Simulation summary

Q: What does CHGNet 0.3.0 (machine-learned potential) give for hexagonal CdSe (under +6.75% shear between [11-20] and [0001])?
A: The strain energy Es is 2.648 meV atom⁻¹ and the σ_shear is 0.334 GPa.

Q: What does CHGNet 0.3.0 (machine-learned potential) give for ordered Mo0.5W0.5N2 in P-6m2 ((11-20) plane strained biaxially by +1%)?
A: The strain energy Es is 1.976 meV atom⁻¹ and the ⟨σ∥⟩ (tension positive) is 3.118 GPa.

Q: What does r2SCAN meta-GGA give for Ba2LaNbO6 in C2/m (+1.5% uniaxial strain along [010])?
A: The strain energy Es is 1.450 meV atom⁻¹ and the uniaxial stress (+ tensile, − compressive) is 2.084 GPa.

Q: What does PET-OMat-S (machine-learned potential) give for FePt4Zn in P4/mmm (-3% biaxial strain in the (001) plane)?
A: The strain energy Es is 22.00 meV atom⁻¹ and the ⟨σ∥⟩ (tension positive) is -8.685 GPa.

Q: What does r2SCAN meta-GGA give for InBa2P2 in Cmc2_1 ((001) biaxial strain, ε∥ = +1.5%, ε⊥ = 0)?
A: The strain energy Es is 3.245 meV atom⁻¹ and the ⟨σ∥⟩ (tension positive) is 1.152 GPa.

Task: estimate the DFT (PBEsol) result for Zn2HgCdS4 in I-42m (uniaxial strain ∥ [001]: +2%).
Answer: strain energy Es 1.116 meV atom⁻¹ and uniaxial stress (+ tensile, − compressive) 0.869 GPa

Task: estimate the MACE-MPA-0 (machine-learned potential) result for Co3Al2 in R-3m (+1.6% uniaxial strain along [0001], other dimensions held).
Answer: strain energy Es 2.654 meV atom⁻¹ and uniaxial stress (+ tensile, − compressive) 4.046 GPa

Q: What does r2SCAN meta-GGA give for ordered Hf0.5Ti0.5Rh3 in P4/mmm ((001) plane strained biaxially by -2.4%) (remark: doubtful)?
A: The strain energy Es is 20.57 meV atom⁻¹.

Q: What does MACE-MPA-0 (machine-learned potential) give for Na2Se5 in C2/m (under +1.5% shear between [001] and [010])?
A: The strain energy Es is 0.119 meV atom⁻¹ and the σ_shear is 0.097 GPa.

Q: What does EAM (force field) give for Ni4PdTi in F-43m (uniaxially strained by +2.4% along [001], zero transverse strain)?
A: The strain energy Es is 4.906 meV atom⁻¹ and the uniaxial stress (+ tensile, − compressive) is 4.973 GPa.

Q: What does DFT (PBEsol) give for ordered SnS0.25Se0.75 in C2/m (uniaxial strain ∥ [001]: -2.4%)?
A: The strain energy Es is 2.856 meV atom⁻¹ and the uniaxial stress (+ tensile, − compressive) is -1.373 GPa.

Task: estimate the EAM (force field) result for Al2CuNi3 in P3m1 ((11-20) plane strained biaxially by -2.4%) (remark: doubtful: it relaxed to a cell whose proportions differ from the given one's by over 8%).
Answer: strain energy Es 6.035 meV atom⁻¹ and ⟨σ∥⟩ (tension positive) -3.288 GPa